Calculated properties

* monoclinic ZrIn₇Ag₈Te₈Se₈ (space group #5): r2SCAN+rVV10 (remark: the magnetic order is undecided) magnetic moment 0.03 μ_B/atom